Simulation summary

At the RPBE on r2SCAN+rVV10 geometries level, the Mo/o-Hf0.5Zr0.5O2/Mo stack in short circuit ((001)-oriented Pca2_1 film, (110)-oriented metal) (8 cation planes thick, ordered alloy, bcc Mo strained to fit the film, abrupt single-domain model, polarization counted from cubic fluorite, with W in place of the metal of the electrode's first plane at its top interface, polarized toward the top interface) (remark: the same calculation in HSE06 missed its lab check) shows an electron barrier height for polarization directed away from the interface of 1.38 eV, an electron injection barrier at the electrode to which the polarization points of 1.80 eV, a hole SBH at the interface on the tail side of the polarization vector of 2.78 eV and a φBp at the interface where P points from the film into the electrode of 2.36 eV.
At the RPBE on r2SCAN+rVV10 geometries level, a shorted thin-film capacitor of wurtzite-structured Al0.67Sc0.33N(0001) with Ti-terminated TiN(111) as top and bottom electrodes (8 cation planes thick, ordered alloy with zigzag chains of the rarer cation, rock-salt TiN strained to fit the film, single domain, with Si in place of all the outermost cations at its top interface, polarized away from the top interface) (remark: the same calculation in HSE06 missed its lab check; the electrode is strained by up to 5.6%; an interface reacted; carriers spilled into the film in r2SCAN+rVV10, so barriers and fields reflect a pinned band edge, not the interface) shows an electron barrier height for polarization directed away from the interface of -0.41 eV, an electron injection barrier at the electrode to which the polarization points of 1.74 eV, a hole SBH at the interface on the tail side of the polarization vector of 3.59 eV and a φBp at the interface where P points from the film into the electrode of 1.45 eV.
According to r2SCAN+rVV10, the short-circuited TiN(111)/Pca2_1-Hf0.5Zr0.5O2(001)/TiN(111) heterostructure with each electrode terminated by its Ti plane (8 cation planes thick, ordered alloy, rock-salt TiN strained to fit the film, abrupt single-domain model, polarization counted from cubic fluorite, with 1/2 O removed and 1/2 N added for each outermost cation at its top interface, polarized away from the top interface) (remark: the same calculation in HSE06 missed its lab check; the film became distorted at an interface) has an electron barrier height for polarization directed away from the interface of 1.12 eV, an electron injection barrier at the electrode to which the polarization points of 0.41 eV, a hole SBH at the interface on the tail side of the polarization vector of 3.45 eV and a φBp at the interface where P points from the film into the electrode of 4.16 eV.
According to PBEsol on r2SCAN+rVV10 geometries, an MFM capacitor at 0 V (ferroelectric: Pca21 Hf0.5Zr0.5O2 (111), both electrodes: Rh (111)) (6 cation planes thick, ordered alloy, fcc Rh strained to fit the film, abrupt single-domain model, polarization counted from cubic fluorite, with 1/2 O removed and 1/2 F added for each outermost cation at its top interface, polarized away from the top interface) (remark: the same calculation in HSE06 missed its lab check) has an electron barrier height for polarization directed away from the interface of 1.50 eV, an electron injection barrier at the electrode to which the polarization points of 1.89 eV, a hole SBH at the interface on the tail side of the polarization vector of 2.49 eV and a φBp at the interface where P points from the film into the electrode of 2.11 eV.